DFT results

formula, system, theory, remark, result
NiAs-type IrSn, -, PBEsol + Boltzmann transport, the same calculation in r2SCAN missed its lab check, "ρph along the a axis at 295 K 7.69 uOhm cm; electrical resistivity due to phonon scattering at 295 K, current along c 16.9 uOhm cm; phonon-limited electrical resistivity at 295 K, averaged over directions 9.40 uOhm cm"
C in place of one Cu atom 3.5 Å below the Al-terminated θ-CuAl2(001) surface, C relaxes off the site, r2SCAN+rVV10 on rescaled rev-vdW-DF2 geometries, the same calculation in rev-vdW-DF2 missed its lab check on pure metals, "substitution energy of C for Cu (C referenced to gas-phase CH4 minus 2 H2, Cu to solid Cu) 3.79 eV"
a-In–Ga–Zn–O with cation ratio In:Ga:Zn = 1:1:2, "In atom (neighbours O at 2.05, 2.14, 2.15, 2.16, 2.29 and 2.48 Å; nearest metal Zn at 2.98 Å), pristine, quenched model 5", r2SCAN ΔSCF, not checked against measurements; a learned potential made the glass, "EB(In 3d) − ⟨EB(In 3d, defect-free film)⟩ -0.16 eV"
amorphous In-Zn oxide (In:Zn = 1:1), "O atom (bonded to 3 In and 1 Zn; 3.03 Å from the defect) at interstitial H (charge +1; as a hydroxyl; nearest metals Zn at 2.4 Å, In at 2.5 Å, Zn at 2.6 Å, In at 2.7 Å and Zn at 2.7 Å)", LAK on r2SCAN geometries, "such values missed their lab check; a learned potential made the glass; includes a lasting rearrangement of the glass; the sign means little, as η is near 1", electric quadrupole coupling constant C_Q of the O-17 nucleus 2.73 MHz